First-principles data

With DFT-r2SCAN, we obtain for KCuZn12 (Fm-3c, #226) (spin-orbit: if heavy) an electrical resistivity of a square nanowire 8 nm wide at 300 K (r2SCAN, with any SOC correction) of 52.3 μΩ cm. Calculations on Ru2Os4Ir (P63/mmc, #194) (gap: HSE06, wavelength: 365, period: 100, width: 30, height: 75) with r2SCAN, with independent particles yield a film refractive index at 365 nm of 3.29 and a film k at 365 nm of 4.52. With DFT (LDA), we obtain for Pd9S8 (Fm-3m, #225) a formation energy per atom of -0.2 eV per atom. Calculations on the (11-21) surface of Y2Sc2Zr2BeB11 (P-6m2) with DFT-r2SCAN yield a specific surface energy of 2.6 J/m2. With DFT-r2SCAN, we obtain for Ag3Au3In (Imm2, #44) a volume of 18 A^3/atom. Calculations on Hf3GeN (Cmcm, #63) with DFT-r2SCAN yield a rigidity modulus of 102 GPa and a modulus of elasticity of 259 GPa. Calculations on MnTiO4 (Cmmm, #65) with r2SCAN+U yield a magnetization M of 0.0 μB/atom. Calculations on CsAlTe2 (I-42d) with r2SCAN+rVV10 yield a B_0 of 23 GPa.